Calculated properties

HSE06 ΔSCF on r²SCAN geometries run on amorphous InGaZnO4, Ga atom (neighbours O at 1.82, 1.84, 1.85 and 1.90 Å; nearest metal Ga at 3.01 Å; 3.55 Å from the defect) at interstitial H (charge +1; as a hydroxyl; nearest metals Ga at 2.4 Å, In at 2.6 Å, Ga at 2.8 Å, Ga at 2.9 Å and Zn at 3.0 Å) (remark: not checked against measurements; a learned potential made the glass; includes a lasting rearrangement of the glass; without the cell's charged background, about 0.2 eV higher per unit of positive charge) finished: ΔBE(Ga 2p) relative to the Ga mean in the defect-free film = 0.29 eV